bixbyite diindium trioxide, Si_In–Vac_O center, net charge +3, at the In lattice position having 6 O atoms 2.13 to 2.23 Å away
functional: DFT-r2SCAN
remark: such values missed their lab check, which had only other elements
initial-state In 3d core-level binding energy shift relative to the pristine crystal, averaged over 2 atoms at 2.7 Å from the defect center (lower value of 2 inequivalent site types at that distance): 1.40 eV
initial-state In 3d core-level shift (CLS, binding-energy scale) from pristine bulk for one atom in the shell 2.7 Å from the defect center, higher in value of the shell's 2 site classes: 1.62 eV
initial-state ΔBE(In 3d) vs. defect-free crystal (single atom at r = 4.4 Å from defect center): 0.70 eV